DFT results

Calculations on wurtzite GaN with Gd on 8.33% of the cation sites ((0001) film at -1% biaxial strain, one quasi-random Ga44Gd4N48 cell) with HSE06 on r2SCAN+rVV10 geometries (remark: this method missed its lab check; 4f levels left out) yield a computed E_gap (counting any defect levels) of 3.26 eV. With PBE0-D3(BJ)//ωB97X-D3(BJ), we obtain for F⁺ fragment ion production via e⁻ + ZrF4 → ZrF3 + F⁺ + 2e⁻ in the gas phase (remark: not checked against measurements) a thermodynamic energy threshold E_thr at 0 K of 24.01 eV.